an O vacancy with added F near the interface of amorphous Al2O3 on β-Ga2O3(-201), 0.7 Å into the amorphous Al2O3 from interface 2 by HSE06 (remark: one site in one model; a lower structure may be missing; not checked against measurements) => binding energy (positive if bound) relative to interstitial F 4.5 Å into the β-Ga2O3 (Fermi level at the VBM of β-Ga2O3) 4.06 eV, binding energy (positive if bound) relative to interstitial F 4.5 Å into the β-Ga2O3 (Fermi level at mid-gap of β-Ga2O3) 4.06 eV